Simulation summary

DFT (r2SCAN) predicts that LaScPt2Zn (I-4m2) (on the lattice of SrScPt2Zn) has a bulk resistivity × MFP, c direction of 17.44 10⁻¹⁶ Ω m².
DFT (PBEsol) predicts that LaAu₂Zn₂B (P4/mmm) (remark: doubtful) has a bulk resistivity × MFP, c direction of 34.29 10⁻¹⁶ Ω m².
DFT (r2SCAN) gives Zr₃PdZn₂ (P4mm) a bulk resistivity × MFP, c direction of 38.06 10⁻¹⁶ Ω m².
DFT (r2SCAN) gives CaIr2BP (I4mm) a bulk resistivity × MFP, c direction of 16.90 10⁻¹⁶ Ω m².
DFT (r2SCAN) predicts that Ti₂InAlC (P4/mmm) has a bulk resistivity × MFP, c direction of 12.53 10⁻¹⁶ Ω m².
DFT (r2SCAN) predicts that Ag₅Y (P4/mmm) has a bulk resistivity × MFP, c direction of 10.32 10⁻¹⁶ Ω m².
DFT (PBEsol) gives BaCa₂Al (P4/mmm) (constrained to the BaCa₂Mg lattice) a bulk resistivity × MFP, c direction of 16.28 10⁻¹⁶ Ω m².
r²SCAN+D3(BJ)-ATM gives RhPdZnGa (P4mm) a bulk resistivity × MFP, c direction of 20.18 10⁻¹⁶ Ω m².
DFT (PBEsol) gives PdNiAgIn2 (P3m1) (at 8 GPa) a bulk resistivity × MFP, c direction of 10.88 10⁻¹⁶ Ω m².
DFT (PBEsol) predicts that YAgGe (P63mc) has a bulk resistivity × MFP, c direction of 126.0 10⁻¹⁶ Ω m².
DFT (r2SCAN) gives WRuNi₂ (P4/mmm) a bulk resistivity × MFP, c direction of 12.36 10⁻¹⁶ Ω m² and a total energy with respect to the I-4m2 structure of 12.64 meV/atom.
DFT (PBEsol) gives YRu₂Ge₂ (I4/mmm) a bulk resistivity × MFP, c direction of 9.114 10⁻¹⁶ Ω m².
DFT (r2SCAN) predicts that Ti₃MoRh₂ (P4/mmm) (constrained to the Ti₃MoCu₂ lattice) has a bulk resistivity × MFP, c direction of 18.77 10⁻¹⁶ Ω m².
DFT (r2SCAN) gives Hf2TaNbGe2 (P-4m2) a bulk resistivity × MFP, c direction of 29.01 10⁻¹⁶ Ω m².
DFT (r2SCAN) predicts that Hf₂NbN₂ (R3m) has a bulk resistivity × MFP, c direction of 23.57 10⁻¹⁶ Ω m².
DFT (r2SCAN) gives MgNiIn (I4mm) (remark: doubtful) a bulk resistivity × MFP, c direction of 18.57 10⁻¹⁶ Ω m².
DFT (PBEsol) predicts that CoIn₂ (I4/mcm) has a bulk resistivity × MFP, c direction of 17.75 10⁻¹⁶ Ω m², a VRH Poisson's ratio of 0.159, a longitudinal wave velocity of the polycrystalline aggregate of 3.632 km/s, a transverse wave speed c_T in a polycrystalline solid of 2.314 km/s and a Debye temperature from elastic constants of 287.6 K.
DFT (r2SCAN) predicts that Cd₂LaZn₃ (P6/mmm) (constrained to the Mg₂LaZn₃ lattice) has a bulk resistivity × MFP, c direction of 15.51 10⁻¹⁶ Ω m².
DFT (r2SCAN) gives TiMo₂ (P4/nmm) a bulk resistivity × MFP, c direction of 13.65 10⁻¹⁶ Ω m².
DFT (r2SCAN) gives TiZrWN₃ (P-6) a bulk resistivity × MFP, c direction of 18.25 10⁻¹⁶ Ω m².
DFT (r2SCAN) gives NbPt2Zn3 (P4/mmm) a bulk resistivity × MFP, c direction of 20.19 10⁻¹⁶ Ω m².
TASK predicts that body-centered cubic vanadium (uniaxial strain ε = -0.75% along [111]) has a bulk resistivity × MFP, c direction of 3.561 10⁻¹⁶ Ω m².
DFT (r2SCAN) predicts that AgZnGaAl₂ (I4mm) (constrained to the MgZnGaAl₂ lattice) has a bulk resistivity × MFP, c direction of 19.90 10⁻¹⁶ Ω m².
DFT (r2SCAN) gives Ca2LaGaN (P4/mmm) a bulk resistivity × MFP, c direction of 17.57 10⁻¹⁶ Ω m².
DFT (PBEsol) predicts that BaLaZn₂Ge₂ (P-3m1) (constrained to the BaLaZn₂Si₂ lattice) has a bulk resistivity × MFP, c direction of 47.45 10⁻¹⁶ Ω m².
DFT (PBEsol) predicts that Ca2Cu3Sb (R-3m) (on the lattice of Ca2Pd3Sb) has a bulk resistivity × MFP, c direction of 10.28 10⁻¹⁶ Ω m².
DFT (r2SCAN) gives RuNi₂Al₃ (P4/mmm) a bulk resistivity × MFP, c direction of 26.29 10⁻¹⁶ Ω m².
DFT (PBEsol) predicts that CuSn2Sb (R-3m) has a bulk resistivity × MFP, c direction of 6.622 10⁻¹⁶ Ω m².
DFT (r2SCAN) predicts that SrIrSi (P4/nmm) has a bulk resistivity × MFP, c direction of 16.19 10⁻¹⁶ Ω m².
DFT (r2SCAN) predicts that Ba2SrInN (P4/mmm) has a bulk resistivity × MFP, c direction of 14.85 10⁻¹⁶ Ω m².
DFT (PBEsol) predicts that BaLa (P-6m2) (on the lattice of BaSr) has a bulk resistivity × MFP, c direction of 14.92 10⁻¹⁶ Ω m².
DFT (r2SCAN) predicts that WPd₄ (I4/m) (constrained to the WNi₄ lattice) has a bulk resistivity × MFP, c direction of 8.587 10⁻¹⁶ Ω m².